## MgZn₄Se₅ (magnesium zinc selenide) (Cmc2₁)
r2SCAN, an upper bound results
stabilisation energy of the polar phase relative to the non-polar reference: 168.6 meV atom⁻¹
barrier height ΔE for switching the polarization from +P to −P: 168.6 meV atom⁻¹

## CdBeS2 (Pna21)
r2SCAN, an upper bound results
stabilisation energy of the polar phase relative to the non-polar reference: 194.4 meV atom⁻¹
barrier height ΔE for switching the polarization from +P to −P: 194.4 meV atom⁻¹